DFT results

Compound & Symmetry & System & Method & Remark & Result \\
\hline
Cd6Se5Te & Cm & +1.5% biaxial strain in the (010) plane & Stillinger-Weber (force field) & - & energy difference ΔE with respect to the unstrained lattice 3.983 meV per atom; mean in-plane stress (negative in compression) 1.465 GPa \\
Ba3In2O6 & #139 & +2.4% uniaxial strain along [001] & MACE-MPA-0 (machine-learned potential) & - & energy difference ΔE with respect to the unstrained lattice 3.511 meV per atom; uniaxial stress (+ tensile, − compressive) 2.561 GPa \\
ordered Hf0.8Zr0.2Se2 & - & isolated sheet, +4.8% biaxial strain in its plane & DFT-PBEsol & - & energy difference ΔE with respect to the unstrained lattice 43.70 meV per atom; average in-plane stress σ_2D (+ tensile, − compressive) 3.342 N/m \\
ordered AlP0.5As0.5 & #160 & +3.6% biaxial strain in the (0001) plane & DFT-PBEsol & - & energy difference ΔE with respect to the unstrained lattice 28.07 meV per atom; mean in-plane stress (negative in compression) 5.527 GPa \\
Nb2O8TiW & #6 & +1.6% biaxial strain in the (001) plane & DFT-r2SCAN & doubtful & energy difference ΔE with respect to the unstrained lattice 4.543 meV per atom \\
kesterite Cu2GeTe4Zn & - & -1.6% biaxial strain in the (001) plane & MACE-MPA-0 (machine-learned potential) & - & energy difference ΔE with respect to the unstrained lattice 2.241 meV per atom; mean in-plane stress (negative in compression) -0.794 GPa \\
In3GaTe4 & I422 & +1% biaxial strain in the (001) plane & MACE-MPA-0 (machine-learned potential) & - & energy difference ΔE with respect to the unstrained lattice 0.807 meV per atom; mean in-plane stress (negative in compression) 0.392 GPa \\
Ba2O6TaTi & #123 & +2.4% biaxial strain in the (100) plane & MACE-MPA-0 (machine-learned potential) & - & energy difference ΔE with respect to the unstrained lattice 12.61 meV per atom; mean in-plane stress (negative in compression) 5.861 GPa \\
hexagonal La2O3 & - & +0.75% biaxial strain in the (10-10) plane & r2SCAN+D4 & - & energy difference ΔE with respect to the unstrained lattice 0.521 meV per atom; mean in-plane stress (negative in compression) 0.840 GPa \\
MnNi3 & Pm-3m & +0.8% biaxial strain in the (110) plane & MEAM (force field) & - & energy difference ΔE with respect to the unstrained lattice 1.348 meV per atom; mean in-plane stress (negative in compression) 2.374 GPa \\
BiLiO6Te & #74 & +1.5% biaxial strain in the (001) plane, other dimensions held & PET-OMat-S+D3(BJ) (machine-learned potential) & - & energy difference ΔE with respect to the unstrained lattice 4.559 meV per atom; mean in-plane stress (negative in compression) 3.002 GPa \\
CGe3Si2Sn2 & #160 & -3% biaxial strain in the (0001) plane & PET-MAD-S 1.6 (machine-learned potential) & - & energy difference ΔE with respect to the unstrained lattice 19.77 meV per atom; mean in-plane stress (negative in compression) -5.134 GPa \\
K2TeO3 & P-3 & -3% biaxial strain in the (0001) plane & PET-OMat-S+D3(BJ) (machine-learned potential) & - & energy difference ΔE with respect to the unstrained lattice 8.686 meV per atom; mean in-plane stress (negative in compression) -2.374 GPa \\
NiW & #25 & -1% biaxial strain in the (001) plane & PET-OMat-S (machine-learned potential) & - & energy difference ΔE with respect to the unstrained lattice 2.851 meV per atom; mean in-plane stress (negative in compression) -3.387 GPa \\
N6TiZr5 & #47 & -3% biaxial strain in the (001) plane & PET-OMat-S (machine-learned potential) & - & energy difference ΔE with respect to the unstrained lattice 31.50 meV per atom; mean in-plane stress (negative in compression) -15.12 GPa \\
Cd4S2SeTe & R3m & +2% biaxial strain in the (0001) plane, other dimensions held & PET-OMat-S (machine-learned potential) & - & energy difference ΔE with respect to the unstrained lattice 7.168 meV per atom; mean in-plane stress (negative in compression) 1.861 GPa \\